How well do first-principles methods describe Ho3CuSnS7 (P63)?

Density. In the lab it is 6.01 g/cm³ (hexagonal, X-ray density). Calculations give 5.94 g/cm³ with HSE06 hybrid DFT and 5.92 g/cm³ with r2SCAN meta-GGA.